Simulation summary

amorphous Al2O3 with a surface OH density of 7.2 nm⁻², F atom (bonded to Ti, and to Al of the surface) of intact adsorbed TiF4, coverage 0.90 per nm² by HSE06 ΔSCF on r2SCAN+rVV10 geometries (remark: not checked against measurements; one small patch, and a learned potential made the glass; the surface is metastable, as it has a lower form; partly dissociated, with a bond stretched by over 18%; a bond of the surface opens) → ΔEB(F 1s) relative to Ti-bonded F in TiF4 gas -2.83 eV